First-principles data

Mg4Zn4S3O2SeTe2 [Pmm2] | r²SCAN | density: 4.081 g/cm³ | mean distance to the nearest neighbour: 2.261 Å | lattice constant a: 3.928 Å | lattice constant b: 7.804 Å | lattice constant c: 10.90 Å | mean distance from Zn to its nearest neighbour: 2.075 Å
Sn2BiSbSe4S [Cm] | r²SCAN | density: 5.841 g/cm³ | mean distance to the nearest neighbour: 2.743 Å | lattice constant a: 13.31 Å | lattice constant b: 5.861 Å | lattice constant c: 9.412 Å | β of the conventional cell: 134.8 °
triclinic In2Al10P4Bi3As5 [P1, no. 1] | GGA-PBEsol | density: 4.539 g/cm³ | mean distance to the nearest neighbour: 2.458 Å | lattice constant a: 8.256 Å | lattice constant b: 9.208 Å | lattice constant c: 9.225 Å | mean distance from Bi to its 4 nearest neighbours: 2.699 Å
AlIn3As4 [P-43m] | r²SCAN | density: 5.172 g/cm³ | mean distance to the nearest neighbour: 2.540 Å | lattice constant a: 5.995 Å | mean distance from In to its 4 nearest neighbours: 2.636 Å
tetragonal Mg4SiGe [P4/mmm, no. 123] | r²SCAN | density: 2.578 g/cm³ | mean distance to the nearest neighbour: 2.744 Å | mean distance from Ge to its 8 nearest neighbours: 2.748 Å | mean distance from Si to its 8 nearest neighbours: 2.743 Å
orthorhombic Hf4Bi5Sb3 [Fmm2, no. 42] | r²SCAN | density: 11.33 g/cm³ | mean distance to the nearest neighbour: 3.058 Å | lattice constant a: 8.480 Å | lattice constant b: 8.481 Å | lattice constant c: 17.31 Å | mean distance from Sb to its 5 nearest neighbours: 3.060 Å
Ta2V2CrMn [P4mm] | r²SCAN | density: 11.25 g/cm³ | mean distance to the nearest neighbour: 2.560 Å | mean distance from V to its 14 nearest neighbours: 2.808 Å | mean distance from Ta to its 14 nearest neighbours: 2.828 Å
orthorhombic Cr3Pt2Au3 [Cmmm, no. 65] | r²SCAN (remark: not the ground state) | density: 14.70 g/cm³ | mean distance to the nearest neighbour: 2.765 Å | lattice constant a: 7.608 Å | lattice constant b: 8.217 Å | lattice constant c: 4.110 Å | mean distance from Pt to its 12 nearest neighbours: 2.837 Å
Pt12SiGe3 [P-42m] | r²SCAN | density: 17.72 g/cm³ | mean distance to the nearest neighbour: 2.532 Å | lattice constant a: 5.519 Å | lattice constant c: 7.958 Å | mean distance from Ge to its 12 nearest neighbours: 2.799 Å | mean distance from Si to its 12 nearest neighbours: 2.772 Å
Yb2Co3NiSi4 [C222] | GGA-PBEsol | density: 8.175 g/cm³ | mean distance to the nearest neighbour: 2.382 Å | lattice constant a: 5.385 Å | lattice constant b: 9.724 Å | lattice constant c: 5.383 Å | mean distance from Ni to its 4 nearest neighbours: 2.268 Å
orthorhombic CrMo3Fe2 [Amm2, no. 38] | GGA-PBEsol | density: 9.460 g/cm³ | mean distance to the nearest neighbour: 2.524 Å | lattice constant a: 3.062 Å | lattice constant b: 4.143 Å | lattice constant c: 12.50 Å | mean distance from Cr to its 8 nearest neighbours: 2.574 Å
tetragonal Sr2MoWO8 [I-4m2, no. 119] | HSE | density: 4.740 g/cm³ | mean distance to the nearest neighbour: 1.897 Å | lattice constant a: 7.709 Å | lattice constant c: 6.874 Å | mean distance from W to its 4 nearest neighbours: 1.778 Å | mean distance from Mo to its 4 nearest neighbours: 1.758 Å
Ti3CoIr2Rh3Al3 [Imm2] | r²SCAN | density: 9.794 g/cm³ | mean distance to the nearest neighbour: 2.589 Å | lattice constant a: 4.102 Å | lattice constant b: 12.30 Å | lattice constant c: 6.560 Å | mean distance from Ir to its 12 nearest neighbours: 2.732 Å
BaLaMg5Si3 [Imm2] | r²SCAN | density: 3.330 g/cm³ | mean distance to the nearest neighbour: 2.800 Å | lattice constant a: 6.390 Å | lattice constant b: 6.390 Å | lattice constant c: 23.55 Å | mean distance from La to its 12 nearest neighbours: 3.482 Å
monoclinic Bi4S2TeSeCl4 [Cm, no. 8] | HSE06+D3 | density: 5.657 g/cm³ | mean distance to the nearest neighbour: 2.824 Å | lattice constant a: 26.18 Å | lattice constant b: 4.098 Å | lattice constant c: 7.096 Å | β of the conventional cell: 105.7 °
tetragonal DyBiV2O8 [I-4m2, no. 119] | GGA-PBEsol | density: 6.073 g/cm³ | mean distance to the nearest neighbour: 1.816 Å | lattice constant a: 7.209 Å | lattice constant c: 6.328 Å | mean distance from Dy to its 8 nearest neighbours: 2.374 Å | mean distance from Bi to its 8 nearest neighbours: 2.420 Å
orthorhombic GeTe [Pnma, no. 62] | rev-vdW-DF2 | density: 6.216 g/cm³ | mean distance to the nearest neighbour: 2.987 Å | mean distance from Ge to its 3 nearest neighbours: 2.987 Å [expt.: GeTe (R3m): density = 6.2 g/cm³ (approximate)]
monoclinic MgZnCdS2Se [Cc, no. 9] | r²SCAN | density: 4.075 g/cm³ | mean distance to the nearest neighbour: 2.412 Å | lattice constant a: 12.24 Å | lattice constant b: 7.006 Å | lattice constant c: 6.562 Å | β of the conventional cell: 90.09 °
MnCoFe6Ni16 [Cmmm] | r²SCAN | density: 8.739 g/cm³ | mean distance to the nearest neighbour: 2.468 Å | lattice constant a: 7.024 Å | lattice constant b: 15.04 Å | lattice constant c: 4.993 Å | mean distance from Mn to its 12 nearest neighbours: 2.520 Å
Cs4CrSeS3 [Cm] | HSE | density: 3.627 g/cm³ | mean distance to the nearest neighbour: 2.799 Å | lattice constant a: 10.07 Å | lattice constant b: 10.02 Å | lattice constant c: 8.429 Å | β of the conventional cell: 125.2 °
Zn3CdSSe2Te [Ima2] | HSE | density: 5.180 g/cm³ | mean distance to the nearest neighbour: 2.469 Å | lattice constant a: 8.281 Å | lattice constant b: 8.281 Å | lattice constant c: 11.71 Å | mean distance from Cd to its 4 nearest neighbours: 2.645 Å
monoclinic Ag2AlGaSe4 [Pc, no. 7] | HSE | density: 5.207 g/cm³ | mean distance to the nearest neighbour: 2.464 Å | lattice constant a: 6.793 Å | lattice constant b: 6.996 Å | lattice constant c: 10.82 Å | β of the conventional cell: 128.8 °
orthorhombic Y5ScRh3Pd3 [Imm2, no. 44] | r²SCAN | density: 7.700 g/cm³ | mean distance to the nearest neighbour: 2.908 Å | lattice constant a: 4.836 Å | lattice constant b: 14.53 Å | lattice constant c: 6.856 Å | mean distance from Sc to its 8 nearest neighbours: 2.898 Å
orthorhombic CsRbCd2SbAs [Imm2, no. 44] | r²SCAN | density: 5.258 g/cm³ | mean distance to the nearest neighbour: 3.126 Å | lattice constant a: 6.782 Å | lattice constant b: 6.803 Å | lattice constant c: 17.52 Å | mean distance from Sb to its 4 nearest neighbours: 2.978 Å
monoclinic Y4Al3FeI4 [Cm, no. 8] | rev-vdW-DF2 | density: 4.781 g/cm³ | mean distance to the nearest neighbour: 2.845 Å | lattice constant a: 23.77 Å | lattice constant b: 4.188 Å | lattice constant c: 7.326 Å | β of the conventional cell: 107.8 °
rhombohedral Mg2GaIn3O8 [R3m, no. 160] | HSE | density: 5.832 g/cm³ | mean distance to the nearest neighbour: 1.998 Å | lattice constant a: 6.240 Å | lattice constant c: 14.97 Å | mean distance from In to its 6 nearest neighbours: 2.169 Å
monoclinic Sn3Se4S2 [Cm, no. 8] | r²SCAN+D3(BJ) | density: 5.391 g/cm³ | mean distance to the nearest neighbour: 2.640 Å | lattice constant a: 36.89 Å | lattice constant b: 3.775 Å | lattice constant c: 6.523 Å | β of the conventional cell: 93.19 °
hexagonal ScUCo3Ge [P63mc, no. 186] | GGA-PBEsol | density: 10.69 g/cm³ | mean distance to the nearest neighbour: 2.498 Å | lattice constant a: 5.046 Å | lattice constant c: 7.502 Å | mean distance from U to its 16 nearest neighbours: 2.901 Å | mean distance from Sc to its 16 nearest neighbours: 2.900 Å
orthorhombic Ti4Ag3Au3 [Cmmm, no. 65] | r²SCAN | density: 10.76 g/cm³ | mean distance to the nearest neighbour: 2.791 Å | lattice constant a: 4.824 Å | lattice constant b: 14.67 Å | lattice constant c: 4.823 Å | mean distance from Au to its 10 nearest neighbours: 2.848 Å
monoclinic CuIrPt2Ni4Al8 [C2/m, no. 12] | r²SCAN | density: 8.852 g/cm³ | mean distance to the nearest neighbour: 2.516 Å | lattice constant a: 13.87 Å | lattice constant b: 4.174 Å | lattice constant c: 7.220 Å | β of the conventional cell: 100.0 °
monoclinic Rh2P2SeS [P21, no. 4] | HSE | density: 6.778 g/cm³ | mean distance to the nearest neighbour: 2.249 Å | lattice constant a: 5.703 Å | lattice constant b: 5.705 Å | lattice constant c: 5.705 Å | β of the conventional cell: 90.58 °
tetragonal Hf3ZrIr4Sb4 [P-42m, no. 111] | r²SCAN | density: 12.15 g/cm³ | mean distance to the nearest neighbour: 2.741 Å | lattice constant a: 6.424 Å | lattice constant c: 6.237 Å | mean distance from Hf to its 4 nearest neighbours: 2.752 Å | mean distance from Zr to its 4 nearest neighbours: 2.712 Å